Calculated properties

r2SCAN predicts that Sb-doped cubic SrTiO3 (Pm-3m) with 3.7% of the Ti sites substituted (6.2×10²⁰ cm⁻³) (periodic array of neutral dopants, at the undoped r2SCAN lattice, no spin-orbit coupling) (remark: not checked against measurements; forms that distort the whole host were lower) has a Fermi level above the conduction band edge (undoped host with as many electrons in jellium) of 0.112 eV.
LAK on r2SCAN geometries gives In2O3 (Ia-3) with Sb on 1.56% of the In sites (4.8×10²⁰ cm⁻³) (periodic array of neutral dopants, site beside 6 O, at the undoped r2SCAN lattice, no spin-orbit coupling) (remark: not checked against measurements) a Fermi level above the conduction band edge (undoped host with as many electrons in rigid bands) of 1.172 eV and a density of states at the Fermi level (undoped host with as many electrons in rigid bands) of 1.6e+21 per eV per cm³.
LAK on r2SCAN geometries gives α-Ga2O3 (R-3c) with F on 1.04% of the O sites (6.5×10²⁰ cm⁻³) (periodic array of neutral dopants, at the undoped r2SCAN lattice, no spin-orbit coupling) (remark: not checked against measurements) a Fermi level above the conduction band edge (undoped host with as many electrons in rigid bands) of 0.864 eV and a density of states at the Fermi level (undoped host with as many electrons in rigid bands) of 1.3e+21 per eV per cm³.
r2SCAN predicts that InSb (F-43m) at a substitutional Se doping level of 4.5×10²⁰ cm⁻³ (Sb-site dopant fraction x = 3.12%) (periodic array of neutral dopants, at the undoped r2SCAN+rVV10 lattice, no spin-orbit coupling) (remark: not checked against measurements; the sampled k-points may miss some valleys) has a Fermi level above the conduction band edge (undoped host with as many electrons in jellium) of 0.938 eV.
LAK on r2SCAN geometries predicts that BP (F-43m) with Ge on 6.25% of the B sites (2.7×10²¹ cm⁻³) (periodic array of neutral dopants, at the undoped r2SCAN lattice, no spin-orbit coupling) (remark: not checked against measurements) has a Fermi level above the conduction band edge (undoped host with as many electrons in jellium) of 0.462 eV.
r2SCAN gives GaN (P63mc) with Hf on 6.25% of the Ga sites (2.7×10²¹ cm⁻³) (periodic array of neutral dopants, at the undoped r2SCAN lattice, no spin-orbit coupling) (remark: not checked against measurements) a Fermi level above the conduction band edge (undoped host with as many electrons in rigid bands) of 1.883 eV and a density of states at the Fermi level (undoped host with as many electrons in rigid bands) of 3.7e+21 per eV per cm³.
LAK on r2SCAN geometries gives AlP (F-43m) with Te on 1.56% of the P sites (3.8×10²⁰ cm⁻³) (periodic array of neutral dopants, at the undoped r2SCAN lattice, no spin-orbit coupling) (remark: not checked against measurements) a Fermi level above the conduction band edge (undoped host with as many electrons in rigid bands) of 0.214 eV and a density of states at the Fermi level (undoped host with as many electrons in rigid bands) of 2.9e+21 per eV per cm³.
LAK on r2SCAN geometries predicts that BAs (F-43m) at a substitutional Ge doping level of 5.7×10²⁰ cm⁻³ (B-site dopant fraction x = 1.56%) (periodic array of neutral dopants, at the undoped r2SCAN lattice, no spin-orbit coupling) (remark: not checked against measurements) has a Fermi level above the conduction band edge (undoped host with as many electrons in jellium) of 0.192 eV.
LAK on r2SCAN geometries predicts that ZnS in the cubic F-43m structure with 6.25% of the S atoms replaced by Br (1.6×10²¹ cm⁻³) (periodic array of neutral dopants, at the undoped r2SCAN lattice, no spin-orbit coupling) (remark: not checked against measurements) has a Fermi level above the conduction band edge (undoped host with as many electrons in rigid bands) of 1.079 eV and a density of states at the Fermi level (undoped host with as many electrons in rigid bands) of 8.2e+21 per eV per cm³.
HSE06 on r2SCAN geometries predicts that Zn2SnO4 (P4122) with 6.25% Sb substitution for Zn (1.5×10²¹ cm⁻³) (periodic array of neutral dopants, site beside 4 O, at the undoped r2SCAN lattice, site symmetry 2, no spin-orbit coupling) (remark: not checked against measurements) has a Fermi level above the conduction band edge (undoped host with as many electrons in jellium) of 1.439 eV.
TASK on r2SCAN geometries predicts that cerium-doped Zn2SnO4 (P4122) with Ce substituting on 3.12% of Zn sites (7.7×10²⁰ cm⁻³) (periodic array of neutral dopants, site beside 4 O, at the undoped r2SCAN lattice, no spin-orbit coupling) (remark: not checked against measurements; the relaxation didn't fully converge; the Fermi level is uncertain) has a Fermi level above the conduction band edge of 0.864 eV.
TASK on r2SCAN geometries gives cubic BN (F-43m) with Ge on 6.25% of the B sites (5.3×10²¹ cm⁻³) (periodic array of neutral dopants, at the undoped r2SCAN lattice, no spin-orbit coupling) (remark: not checked against measurements) a Fermi level above the conduction band edge (undoped host with as many electrons in jellium) of 1.211 eV.
TASK on r2SCAN geometries predicts that α-Ga2O3 (R-3c) with Cl/(Cl+O) = 2.08% (1.3×10²¹ cm⁻³) (periodic array of neutral dopants, at the undoped r2SCAN lattice, no spin-orbit coupling) (remark: not checked against measurements) has a Fermi level above the conduction band edge of 1.203 eV.
TASK on r2SCAN geometries gives SrTiO3 in the cubic Pm-3m structure with 12.5% of the Sr atoms replaced by La (2.1×10²¹ cm⁻³) (periodic array of neutral dopants, at the undoped r2SCAN lattice, no spin-orbit coupling) (remark: not checked against measurements; forms that distort the whole host were lower) a Fermi level above the conduction band edge (undoped host with as many electrons in jellium) of 0.210 eV.
LAK on r2SCAN geometries predicts that cubic BN (F-43m) with Ge on 1.56% of the B sites (1.3×10²¹ cm⁻³) (periodic array of neutral dopants, at the undoped r2SCAN lattice, no spin-orbit coupling) (remark: not checked against measurements) has a Fermi level above the conduction band edge (undoped host with as many electrons in jellium) of 0.468 eV.
r2SCAN gives GaP (F-43m) with Si on 6.25% of the Ga sites (1.5×10²¹ cm⁻³) (periodic array of neutral dopants, at the undoped r2SCAN lattice, no spin-orbit coupling) (remark: not checked against measurements; the sampled k-points may miss some valleys) a Fermi level above the conduction band edge (undoped host with as many electrons in jellium) of 0.313 eV.
TASK on r2SCAN geometries gives ZnO:As (P63mc, [As] = 1.2×10²¹ cm⁻³, 2.78% of Zn sites) (periodic array of neutral dopants, at the undoped r2SCAN lattice, site symmetry m, no spin-orbit coupling) (remark: not checked against measurements; another form is close in energy, and other methods may prefer it) a Fermi level above the conduction band edge of 0.970 eV.
TASK on r2SCAN geometries gives CdTe (F-43m) at a substitutional Br doping level of 9.0×10²⁰ cm⁻³ (Te-site dopant fraction x = 6.25%) (periodic array of neutral dopants, at the undoped r2SCAN+rVV10 lattice, no spin-orbit coupling) (remark: not checked against measurements) a Fermi level above the conduction band edge (undoped host with as many electrons in rigid bands) of 1.025 eV and a density of states at the Fermi level (undoped host with as many electrons in rigid bands) of 5.3e+21 per eV per cm³.
LAK on r2SCAN+rVV10 geometries predicts that 2H-MoSe2:Br (P63/mmc, [Br] = 6.7×10²⁰ cm⁻³, 2.08% of Se sites) (bulk layered crystal, periodic array of neutral dopants, at the undoped r2SCAN+rVV10 lattice, no spin-orbit coupling) (remark: not checked against measurements; the sampled k-points may miss some valleys) has a Fermi level above the conduction band edge (undoped host with as many electrons in jellium) of 0.131 eV.
TASK on r2SCAN geometries gives ZnO (space group P6_3mc) doped with 5.9×10²⁰ cm⁻³ of Mo replacing 1.39% of the Zn atoms (periodic array of neutral dopants, at the undoped r2SCAN lattice, site symmetry 3m, no spin-orbit coupling) (remark: not checked against measurements) a Fermi level above the conduction band edge (undoped host with as many electrons in jellium) of 1.149 eV.
LAK on r2SCAN geometries predicts that chlorine-doped Zn2SnO4 (P4122) with Cl substituting on 1.56% of O sites (7.7×10²⁰ cm⁻³) (periodic array of neutral dopants, site beside 3 Zn and 1 Sn, at the undoped r2SCAN lattice, no spin-orbit coupling) (remark: not checked against measurements) has a Fermi level above the conduction band edge of 0.938 eV.
r2SCAN predicts that α-Ga2O3 (R-3c) with Si/(Si+Ga) = 6.25% (2.6×10²¹ cm⁻³) (periodic array of neutral dopants, at the undoped r2SCAN lattice, no spin-orbit coupling) (remark: not checked against measurements) has a Fermi level above the conduction band edge (undoped host with as many electrons in jellium) of 1.813 eV.
HSE06 on r2SCAN geometries predicts that SrTiO3 in the cubic Pm-3m structure with 2.08% of the O atoms replaced by F (1.0×10²¹ cm⁻³) (periodic array of neutral dopants, at the undoped r2SCAN lattice, no spin-orbit coupling) (remark: not checked against measurements; forms that distort the whole host were lower) has a Fermi level above the conduction band edge (undoped host with as many electrons in jellium) of 0.178 eV.
r2SCAN gives Zn2SnO4 (P4122) with 12.5% Mo substitution for Zn (3.1×10²¹ cm⁻³) (periodic array of neutral dopants, site beside 6 O, at the undoped r2SCAN lattice, no spin-orbit coupling) (remark: not checked against measurements; the Fermi level is uncertain) a Fermi level above the conduction band edge of 1.774 eV.